{"formula": "Ca₂H₆Ru", "sg": "Fm3̄m", "xc": "r²SCAN", "energy cost of H₂ loss [eV per molecule]": 2.14, "mass of H₂ liberated in step 1 per unit mass of starting material [%]": 3.23}
{"formula": "Co₃LiRh₄", "sg": "P4/mmm", "xc": "r²SCAN", "atomic volume [Å³/atom]": 12.8}
{"formula": "NaPSr", "sg": "P6̄2m", "xc": "HSE06", "heat of formation [eV/atom]": -0.90}
{"formula": "ClF₂Y", "sg": "Cmcm", "xc": "r²SCAN", "net magnetization [Bohr magnetons per atom]": 0.00}